[transition-state theory on HSE06-D3(BJ)//r2SCAN+rVV10] β-Si3N4(0001) surface with 6.0 NH2 groups and 6.0 NH groups per nm², etch step (*N)2(*NH)Si(CH3) + HF(g) → (*N)2(*NH)SiF + CH4(g) (HF replacing CH3), supercell cross-section 1.50 nm² (remark: r2SCAN+rVV10 missed its lab check on barriers; a higher saddle may lie on the way): log10 of the reaction rate per free site in s⁻¹ from the gas phase at 1 Torr and 250 °C = -11.1, log10 of the reaction rate per free site in s⁻¹ from the gas phase at 1 Torr and 600 °C = -5.3, log10 k (k in s⁻¹, reaction from the adsorbed state, 25 °C) = -23.6, log10 k (k in s⁻¹, reaction from the adsorbed state, 250 °C) = -7.7, log10 k (k in s⁻¹, reaction from the adsorbed state, 600 °C) = 0.8
[r2SCAN+rVV10] Ge(100)-(2×1) with each dimer capped by two H, one per atom, plus 3.1 adsorbed O per nm², reaction O(g) → O(surface), 1.28 nm^2 surface supercell (remark: this method missed its lab check on metals; a rebuilt layer, which a real surface needn't reach): mean differential reaction energy over the range from zero to this coverage = -5.50 eV
[hybrid DFT (HSE06)] O vacancy with added F near the amorphous Al2O3/amorphous SiO2 interface, a-SiO2 side of interface 1, d = 1.7 Å (remark: one site in one model): net spin magnetic moment in charge state +1 = 0.00 μB, minimum bond length at the F atom (F–Si bond), charge state +1 = 1.568 angstrom, IAO charge of the F atom, charge state +1 = -0.52 e
[r2SCAN+rVV10] a free-standing (010) film of 6 cation layers cut from polar orthorhombic (Pca21) HfO2, polar axis c, 2×1 cell, bare, doped with 2 La for Hf and 1 O vacancy per 53 Å² cell, dopants in the outermost cation layer at the face with the higher vacuum level before doping (remark: this method missed its lab check; includes a lasting rearrangement of the host; includes the doped film's leaving its phase with the dopants in the middle): segregation energy relative to the film center (negative if favorable) = -0.390 eV per La
[LC-ωPBE-D3(BJ)/SMD//B3LYP-D4] the aqueous cleavage of the Si-N bond of SiF3-NHSiF3 (a cluster model of silicon nitride) by H3PO4, 3 further explicit waters, etchant at 1 mol/L, associative path (remark: this method missed its lab check; the change with temperature is unreliable; ωB97M-V's Si-N barriers are far below those from measured etch rates): log10(k_Eyring/s⁻¹) per bond at 80 °C with 1 mol/L etchant = 6.6, log10(k_Eyring/s⁻¹) per bond at 160 °C with 1 mol/L etchant = 6.0
[DFT (r2SCAN)] an extra S atom in amorphous W2N, in one cell, at the highest saddle of the easiest endless path, with nearby atoms W 2.29, W 2.35, W 2.38, W 2.40, W 2.40, N 2.48, N 2.59 Å away (remark: a learned potential made the glass): Bader atomic charge q(S) = -0.97 e, partial atomic volume Ω_S (rough estimate) = 13.3 Å³, largest displacement magnitude among host atoms (on N) = 1.17 angstrom
[DFT (PBEsol)] polar Pca2₁ phase of ZrO2 with 3.12 cat.% Zn and compensating vacancies on 1.56% of O sites, Zr31ZnO63 SQS (one configuration), (111) film strained biaxially by +2%, collective polarization reversal, anions crossing the cation planes, Pbcm-mediated (remark: the same calculation in r2SCAN+rVV10 missed its lab check; real films switch at far lower fields): Ec,int from the path's maximum slope, forward direction = 14.7 MV/cm, backward intrinsic coercive field (maximum-slope estimate from the switching path) = 14.0 MV/cm
[optB88-vdW//rev-vdW-DF2] CHC(O)O(a) → CC(O)O(a) + H(a) on the Ir(100) facet (remark: the same calculation in rev-vdW-DF2 missed its lab check): activation energy from the adsorbed reactant = 1.10 eV